Within rev-vdW-DF2, SiHCl₃* → SiHCl₂* + Cl* on Si-terminated C54-TiSi₂(111) with preadsorbed CH₃ at 8.8 nm⁻² (simulation cell of 1.36 nm² in the surface plane) (remark: this method missed its lab check on clean surfaces' barriers; the surface itself rearranges; the layer rearranges into a higher form than its reference, and a lower one may exist; may include a further rebuilding of the surface; a lower path may have been missed) is found to have an activation energy from the adsorbed reactant of 2.15 eV and an ETS relative to the gas-phase reactant of 1.78 eV.
Within r²SCAN on r²SCAN+rVV10 geometries, a C atom (bonded to O and Co, and to O of the surface) of intact adsorbed dicobalt hexacarbonyl tert-butylacetylene on bare α-Al2O3(0001) (coverage 0.73 per nm²) (remark: a bond of the surface opens) is found to have an atoms-in-molecules (AIM) charge on C in the ground state of 1.34 e.
Within harmonic transition-state theory on rev-vdW-DF2, the reaction Ru(C2H5)Cp(CO)2* → Ru(C2H5)(CO)2* + (Cp)* on Ru(10-15) precovered with 8.9 NH per nm² (simulation cell of 1.69 nm² in the surface plane) (remark: this method missed its lab check on clean surfaces' barriers; the barrier may be too high, as the path starts above the reactants' lowest state; only an estimate, as no saddle converged; may be too fast, as any rise to the separated fragments isn't counted) is found to have a log10 of the forward rate coefficient in s⁻¹ at 200 °C of -11.7, a log10 of the forward rate coefficient in s⁻¹ at 300 °C of -6.9, a log10 of the forward rate coefficient in s⁻¹ at 400 °C of -3.5 and a log10 of the reactive sticking coefficient at 300 °C, neglecting site blocking by the layer of -12.8.
Within HSE, the Ptᵢ defect in cubic MgZn₃Se₄ [P4̄3m] (chemically ordered alloy) (remark: a lower state may be missing; spin-orbit coupling matters here, and is left out; less sure for a partly filled d or f shell; the host's gap may be too narrow; this method missed its lab check) is found to have a transition level ε(1+/2+) measured from the VBM of 0.43 eV, a transition level ε(1+/2+) measured down from the CBM of 2.21 eV, a transition level ε(0/1+) measured from the VBM of 0.74 eV and a transition level ε(0/1+) measured down from the CBM of 1.90 eV.